| Compound | Symmetry | Case | Theory | Remark | Result | measured |
|---|---|---|---|---|---|---|
| Li3V2SbO6 | C2/m, no. 12 | - | MACE-MPA-0 (machine-learned potential) | - | volume 10.7 Å³ per atom | - |
| LaCu2 | P6/mmm | at 1.5 GPa | DFT (PBEsol) | - | calculated energy band gap 0.00 eV | - |
| thallium indium sulfide-III | - | -1% biaxial strain in the (11-20) plane | MACE-MPA-0 (machine-learned potential) | without LO-TO splitting | ω_max(Γ) 291 cm⁻¹ | - |
| Ga2S2Se | Imm2 | +2.4% biaxial strain in the (100) plane | PET-MAD-S 1.6 (machine-learned potential) | without LO-TO splitting | ω_max(Γ) 327 cm⁻¹ | - |
| Ti6GaAlC2 | P4/mmm | - | PW91 | - | calculated energy band gap 0.00 eV | - |
| spinel trihafnium tetranitride | - | - | DFT (PBEsol) | doubtful | ε_s 57.7 | Hf3N4 (amorphous): static permittivity 30 (film, grown by atomic layer deposition) |
| YScN2 | C2/m, no. 12 | +0.8% uniaxial strain along [100] | DFT (PBEsol) | - | maximum first-shell bond length around yttrium 2.423 Å; average transverse strain -0.158 % | - |
| ordered Cd0.25Mg0.75S | Amm2, no. 38 | - | PW91 | - | volume 25.4 Å³ per atom | - |